PBEsol run on UPdSb (space group P63/mmc) (remark: doubtful: this method may have relaxed the cell to another structure than the given one) finished: lowest optical phonon at the zone centre (negative if imaginary) = 51.42 cm⁻¹
HSEsol run on Ta4InSnC2 (space group P-6m2) finished: lowest optical phonon at the zone centre (negative if imaginary) = 56.57 cm⁻¹
HSE06 run on Y3PSb2 (space group P-3m1) finished: lowest optical phonon at the zone centre (negative if imaginary) = 90.25 cm⁻¹
MACE-MPA-0 (machine-learned potential) run on CsGaCl3 (space group Pm-3m) finished: lowest optical phonon at the zone centre (negative if imaginary) = -94.08 cm⁻¹
MEAM (force field) run on CoFe6Ni7 (space group P4/mmm) finished: lowest optical phonon at the zone centre (negative if imaginary) = 39.26 cm⁻¹
PBEsol run on Sc5TiRu8In2 (space group P2/m) finished: lowest optical phonon at the zone centre (negative if imaginary) = 91.61 cm⁻¹
r2SCAN+D3(BJ) run on C2H9N11O8 (space group C2/c), at 0.5 GPa finished: lowest optical phonon at the zone centre (negative if imaginary) = 38.86 cm⁻¹
PET-OMat-S (machine-learned potential) run on VCuCd2 (space group P4/mmm) (remark: not the ground state) finished: lowest optical phonon at the zone centre (negative if imaginary) = 87.12 cm⁻¹
PBEsol run on Nb3Ta2Mo2 (space group R-3m) finished: lowest optical phonon at the zone centre (negative if imaginary) = 116.2 cm⁻¹
PET-OMat-S (machine-learned potential) run on Y4Sc3 (space group I4/mmm) finished: lowest optical phonon at the zone centre (negative if imaginary) = 48.35 cm⁻¹
SevenNet-l3i5 (machine-learned potential) run on Ca4SbBr5 (space group C2/m) finished: lowest optical phonon at the zone centre (negative if imaginary) = 21.37 cm⁻¹
PBEsol run on Sc4PtCo2Ga (space group R-3m) finished: lowest optical phonon at the zone centre (negative if imaginary) = 84.61 cm⁻¹
r²SCAN run on LaAlO3 (space group Pm-3m), on the lattice of LaTiO3 finished: lowest optical phonon at the zone centre (negative if imaginary) = 34.38 cm⁻¹
PET-OMAD-S (machine-learned potential) run on La2Pd3CuIn4 (space group P-4m2) finished: lowest optical phonon at the zone centre (negative if imaginary) = -53.82 cm⁻¹
PET-OMat-S (machine-learned potential) run on SnSi5 (space group P3m1) finished: lowest optical phonon at the zone centre (negative if imaginary) = 41.95 cm⁻¹
PBEsol run on CsAsCl6 (space group F-43m) finished: lowest optical phonon at the zone centre (negative if imaginary) = 38.13 cm⁻¹, birefringence (extraordinary less ordinary index) = 0.000
SevenNet-l3i5 (machine-learned potential) run on Na2CaMnP2O8 (space group P-3m1) finished: lowest optical phonon at the zone centre (negative if imaginary) = -85.91 cm⁻¹
MACE-MPA-0 (machine-learned potential) run on Sc3Y2Ga2N7 (space group R3m) finished: lowest optical phonon at the zone centre (negative if imaginary) = 56.83 cm⁻¹
PBEsol run on layered LiCrO2 (space group R-3m) (remark: not the ground state) finished: lowest optical phonon at the zone centre (negative if imaginary) = 229.8 cm⁻¹
SevenNet-0 (machine-learned potential) run on BaCaScNbO6 (space group R3) finished: lowest optical phonon at the zone centre (negative if imaginary) = 116.5 cm⁻¹
PBEsol run on Rh3NiAl4 (space group P4/mmm) finished: lowest optical phonon at the zone centre (negative if imaginary) = 97.75 cm⁻¹
PBEsol run on RbAlP (space group C2/m) finished: lowest optical phonon at the zone centre (negative if imaginary) = 64.22 cm⁻¹
PET-MAD-S 1.6+D3(BJ) (machine-learned potential) run on RbCsSc2S4 (space group P-6m2) finished: lowest optical phonon at the zone centre (negative if imaginary) = 56.11 cm⁻¹
SevenNet-l3i5 (machine-learned potential) run on Sc3SbO3 (space group C2/m) finished: lowest optical phonon at the zone centre (negative if imaginary) = 38.82 cm⁻¹